Calculations on the (211) surface of Os2TiAl (P4/mmm) with r²SCAN yield a γ_surf of 3.10 J/m^2.
Calculations on Mg2Ti3Rh2AuIn3 (I-4m2, no. 119) with r²SCAN yield a net spin moment of 0.00 Bohr magnetons per atom.
With HSE, we obtain for KNa5AlAs3 (P-1, no. 2) (temperature: 300) a lattice thermal conductivity along the c axis at room temperature (BTE, HSE06) of 0.52 W m⁻¹ K⁻¹.
With HSE06 with spin-orbit coupling, we obtain for K4Pd2PoSe2S (Pmm2, no. 25) a HSE06 band gap including spin-orbit coupling of 0.54 eV, a VBM spin splitting (HSE06) of 502 meV, a HSE06 spin-splitting energy ΔE at the CBM of 101 meV, a valley splitting Δv of the valence band edge at the HSE06 level of 502 meV and a difference between the minimum direct gap and the fundamental gap (HSE06+SOC) of 0.93 eV.
Calculations on BeSi5C4N2 (P-4m2, no. 115) (carriers: electrons) with PBEsol, with the gap widened to HSE06's yield an electronic dielectric constant with a scissor shift to the HSE06 band gap of 5.6 and a static dielectric constant with the band gap corrected to the HSE06 value of 9.5.
Calculations on NdSbSe (Pnma, no. 62) with r2SCAN+rVV10 (remark: without LO-TO splitting) yield a highest phonon wavenumber at q = 0 (without LO–TO splitting) of 201 cm^-1.
With r2SCAN+rVV10, we obtain for ReAlSi (I4mm, no. 107) (temperature: 300, grain: 20) a r2SCAN BTE lattice thermal conductivity along c at room temperature of 23.93 W m⁻¹ K⁻¹.
Calculations on Y2Pt2O7 (Fd-3m) with r²SCAN yield a bulk modulus B of 212 GPa.
With r²SCAN, we obtain for CoBeP (Pnma) a bulk modulus B of 162 GPa.
Calculations on the (011) surface of RbKPt (Pnma) with r2SCAN+rVV10 yield a γ_surf of 0.37 J/m^2.
Calculations on La4AlS3 (Pm-3m, no. 221) with GGA-PBEsol yield a bulk modulus B of 73 GPa.
With HSE, we obtain for CsCuO (I4/mmm) (temperature: 300) a HSE06 BTE lattice thermal conductivity κL in the best-conducting direction at room temperature of 0.88 W m⁻¹ K⁻¹, a directionally averaged lattice thermal conductivity κL of the isotopically pure crystal at room temperature from the HSE06 phonon BTE of 0.84 W m⁻¹ K⁻¹, a four-phonon scattering fraction for heat-carrying phonons at room temperature (BTE, HSE06) of 16.5 %, a phonon mean free path at 50% cumulative lattice thermal conductivity at room temperature (BTE, HSE06) of 9.1 nm, a BTE-calculated a-axis lattice thermal conductivity κL at room temperature at the HSE06 level of 0.83 W m⁻¹ K⁻¹ and a lattice contribution to the thermal conductivity along b at room temperature (Boltzmann transport, HSE06 hybrid functional) of 0.83 W m⁻¹ K⁻¹.